Task: estimate the r2SCAN meta-GGA result for the (211) ordered Mg0.5Zn0.5SiP2 surface [I-4, No. 82].
Answer: surface energy per unit area 1.0 J/m²

Q: What does r2SCAN meta-GGA give for the (10-13) SmCuPb surface [P63mc, No. 186]?
A: The surface energy per unit area is 1.1 J/m².

Q: What does r2SCAN meta-GGA give for the (110) Mg2CdSb2 surface [Ibca, No. 73]?
A: The surface energy per unit area is 0.5 J/m².

Q: What does r2SCAN meta-GGA give for the (010) B2AsP surface [Pna21, No. 33]?
A: The surface energy per unit area is 1.5 J/m².